First-principles data

PET-OMat-S (machine-learned potential) gives a (010) slab of Pb5S4Se in Immm (5.9 Å thick) a surface energy of 0.1 J/m2. GGA-PBEsol gives the (11-20) surface of Zn2SeS in P3m1 (3.9 Å film) a surface energy of 0.3 J/m2. vdW-DF-cx gives a (11-20) slab of MgCaS2 in R-3m (7.7 Å thick) (remark: doubtful: it includes the strain energy of another functional's geometry) a surface energy of 1.0 J/m2. rVV10 predicts that a (001) slab of rutile-type MoO2 (5.4 Å thick) (remark: doubtful: it includes the strain energy of another functional's geometry) has a surface energy of 1.5 J/m2. PET-OMAD-S (machine-learned potential) gives the (100) surface of Ag2CuIn in I-4m2 (6.1 Å film) a surface energy of 1.1 J/m2. r²SCAN predicts that a (11-20) slab of ZnHgS2 in R3m (4.0 Å thick) has a surface energy of 0.3 J/m2. PET-OMAD-S (machine-learned potential) predicts that the (010) surface of TiW2 in Cmmm (13.5 Å film) has a surface energy of 2.7 J/m2. LDA (VWN) predicts that a (111) slab of Al2Pd in Fm-3m (6.9 Å thick) (remark: doubtful: it includes the strain energy of another functional's geometry) has a surface energy of 1.3 J/m2. GGA-PBE predicts that a (010) slab of Pb3SSeTe in Imm2 (6.3 Å thick) has a surface energy of 0.1 J/m2. GGA-PBE predicts that a (100) slab of PtTiSi2 in Pmn2_1 (5.4 Å thick) has a surface energy of 1.7 J/m2. MACE-MPA-0 (machine-learned potential) gives a (11-20) slab of MoWN2 in P3m1 (8.7 Å thick) a surface energy of 1.3 J/m2. GGA-PBE predicts that a (010) slab of SnSi3CGe3 in Cm (5.7 Å thick) has a surface energy of 0.8 J/m2. optB88-vdW predicts that a (110) slab of Ba2S3 in I4_1md (4.2 Å thick) (remark: doubtful: it includes the strain energy of another functional's geometry) has a surface energy of 0.5 J/m2. SevenNet-0 (machine-learned potential) predicts that a (11-20) slab of CdHg in R-3m (14.2 Å thick) has a surface energy of 0.2 J/m2. GGA-PBE gives a (110) slab of IrSbS in Pmn2_1 (12.1 Å thick) (remark: doubtful: it includes the strain energy of another functional's geometry) a surface energy of 0.9 J/m2. PW91 predicts that a (001) slab of B1 SiC (12.2 Å thick) (remark: doubtful: it includes the strain energy of another functional's geometry) has a surface energy of 1.2 J/m2. In the lab, SiC (hexagonal, P63mc) shows a mean surface energy of 3 J/m².